non-crystalline InGaZnO4 formed by cooling at 3 kelvin per picosecond, O atom (bonded to 2 In, 1 Ga and 1 Zn; 3.79 Å from the defect) at interstitial H (charge -1; as a hydroxyl; nearest metals Ga at 2.4 Å, In at 2.5 Å, In at 2.8 Å, In at 3.2 Å and Zn at 3.3 Å) | LAK on r2SCAN geometries (remark: such values missed their lab check; a learned potential made the glass; it may ionize in a larger cell; metals trap two of the electrons, and in HSE06 such forms are almost never as stable as charge +1; includes a lasting rearrangement of the glass) | quadrupole coupling C_Q of ¹⁷O: -3.25 MHz